At the r2SCAN+rVV10 level, the reaction AsH2C(CH3)3(g) → AsHC(CH3)3* + H* (dissociative adsorption; AsHC(CH3)3 goes to the Si atom and H to the Ge atom) at the two atoms of one dimer (bare Si and bare Ge) on otherwise H-covered Si(001)-2×1 (2.36 nm² cell) (remark: not checked against measurements) shows an adsorption energy before reaction (negative if bound) of -1.38 eV and a reaction energy relative to the separated reactants of -2.36 eV. According to rev-vdW-DF2//r2SCAN+rVV10, the etch step (*O)2SiF2 + CF2(g) → (*O)SiF2-CF2-*O (CF2 inserting into the Si-O back bond) on a-SiO2 with a surface fluorine concentration of 4.1 at./nm² (reactant geometry around one Si of the site: r(Si-F) = 1.56, 1.58 Å, r(Si-O) = 1.60, 1.61 Å, the 1.61 Å bond dissociates, in-plane cell area 1.45 nm²) (remark: not checked against measurements; one patch of a glass that a learned potential made; one site of one small amorphous model; the surface is metastable, as it has a lower form) has a reactant adsorption energy (negative if bound) of -0.23 eV, a reaction energy from separated reactants to product of -0.71 eV and a product energy relative to the separated reactants at the best site found of -0.88 eV. At the rev-vdW-DF2//r2SCAN+rVV10 level, the reaction SiCl4(g) → SiCl3* + Cl* (dissociative adsorption) at two top atoms that surface each other across a trough (bare Si and bare Si) on Si(110) surface with all other surface sites capped by H (surface supercell of 1.25 nm²) (remark: not checked against measurements) shows an adsorption energy before reaction (negative if bound) of -0.32 eV and a reaction energy relative to the separated reactants of -2.28 eV. At the ωB97M-V//r2SCAN+rVV10 level, the reaction GeH4(g) + H* → GeH3* + H2(g) (exchange with a surface group; the molecule's Ge atom gives one of its own H atoms to the leaving group, and takes the surface's) at a surface Ge atom on H-passivated Ge(110) (surface supercell of 1.36 nm²) (remark: not checked against measurements) shows an adsorption energy before reaction (negative if bound) of -0.17 eV, an energy of reaction between isolated reactants and isolated products of -0.34 eV, a reaction energy ΔE, separated reactants → adsorbed products (before desorption) of -0.39 eV and a product desorption energy of 0.05 eV.